| compound | space group | functional | calculated energy band gap [eV] |
|---|---|---|---|
| AlIn4Hf5 | P4/mmm | HSE06 | 0.00 |